First-principles data

Q: What does hybrid DFT (HSE06) give for monoclinic Al₃YTe₆ in P2/m?
A: The theoretical smallest valence-to-conduction band separation at the same k-point is 1.57 eV and the bandgap calculated with spin–orbit coupling (SOC) is 1.34 eV.

Task: estimate the DFT (r2SCAN) result for the (1 1 1) surface of monoclinic hafnium(IV) oxide.
Answer: specific surface energy 1.5 J/m^2